Computed values

crystal  space group  system  method  remark  result
ScAlN2  Pm  neutral Al vacancy (site 3 of 4), 32-atom cell  HSE06 hybrid DFT  doubtful: the cell, or its vacuum, may be too small for this result  calculated largest E_g near the Fermi energy 1.708 eV; calculated E_LUMO − E_HOMO 1.708 eV; total magnetic moment per cell 1 Bohr magnetons; highest spin moment of any atom 0.300 Bohr magnetons
IrCoNiAl3  Amm2  -  BEEF-vdW  -  near-Fermi-level density of states (DOS, window half-width ≈ 0.4 eV) 0.450 states/eV per atom; electron spin polarization in an energy window around E_F 1.10 %; highest spin moment of any atom 0.546 Bohr magnetons